SiO2 on the (0001) and (000-1) surfaces of 4H-SiC, added C atom (bonded to 1 C at 1.37 Å and 2 Si at 1.78 to 1.81 Å; 4.2 Å into the 4H-SiC from the interface at the Si face (0001) of 4H-SiC) at interstitial C (charge 0; spin moment 2 μB; 4.2 Å into the 4H-SiC from the interface at the Si face (0001) of 4H-SiC) in a stack | DFT-HSE06 (remark: one small model of the interface) | carbon partial atomic charge (IAO scheme, ground state) -0.61 e